First-principles data

compound & space group & case & theory & result \\
\hline
TaNbNi & Cmmm & - & N12 & formation energy -0.10 eV per atom \\
VPdNi2Ge2 & P4mm & at 10 GPa & HISS & density of states within about 0.2 eV of the Fermi level 0.392 states/eV per atom \\